Formula  System  Functional  Remark  ΔE_mix vs. isostructural 2D WMoSe4 and 2D WMoTe4 [meV/atom]
WMoTe2Se2  2D sheet  rev-vdW-DF2  doubtful: it includes the strain energy of another functional's geometry  8.295